Simulation summary

Compound	Symmetry	System	Functional	net spin magnetization integrated over the cell [μB]	Maximum local spin moment [μB]
tetragonal LaVO4	I41/amd	W substituting for V, 25% W	SCAN	0.926	0.299